Simulation summary

gas-phase dissociation Mg(OEt)2 → Mg(OEt) + OEt by r2SCAN-D4//ωB97X-D3(BJ) (remark: not checked against measurements; a structure keeps a stray imaginary mode) => BDE(0 K) 3.72 eV